PBEsol on HSE06 geometries gives a manganese–nitrogen defect pair (Mn(Ga)–Nᵢ) in GaN (gallium nitride) (charge -1, spin 2, about Cs symmetry, nucleus: Ga with 4 N at 1.92 to 1.96 Å, 3.07 Å from the atom with the most spin, mean of 2 alike) a quadrupole coupling eQVzz/h of ⁶⁹Ga of -10.0 MHz and a net spin on the atom (in its Voronoi cell) of 0.009 electrons.